First-principles data

## AlInCu₂Te₂Se₂ in C2
HSE06 with spin-orbit coupling where it matters, averaged at 300 K, over all directions results
direction-averaged hole mass from HSE06: 0.44 m0

## La3AuCl3 in I4132
r2SCAN+rVV10 results
total magnetic moment per atom: 0.00 μ_B/atom

## half-Heusler SnPtTh
hybrid DFT (HSE06) results
ΔE_f: -1.28 eV/atom

## V₁₆InMg₃O₃₆ in I4
r2SCAN+U results
remark: the magnetic order is undecided
maximum local magnetic moment: 0.86 μ_B
magnetization: 0.02 T
energy of the lowest non-ferromagnetic order relative to the ferromagnetic state: -3 meV per magnetic atom